First-principles data

| Crystal | Space group | Case | Theory | Remark | Result | expt. |
|---|---|---|---|---|---|---|
| La3In2Ga | P-3m1, trigonal | +1.6% isotropic strain within the (11-20) plane | r²SCAN | - | strain normal to the (11-20) plane -0.980 % | - |
| InGaAs2 | R-3m, rhombohedral | - | r²SCAN | - | volume 21 Å³ per atom | - |
| ZnS | P3m1, trigonal | (11-20) plane strained biaxially by -2.4%, remaining dimensions unchanged | HSE | - | computed smallest direct gap 3.591 eV; hole mass (harmonic mean over directions) 0.437 m_e | unstrained ZnS (cubic, F-43m): band gap 3.8 eV (single crystal); unstrained ZnS (phase not stated): hole mass 0.59 m_e |
| NpAu2Ge2 | I4/mmm | - | GGA-PBEsol | not the ground state | magnetic moment 0.8 μB per atom | - |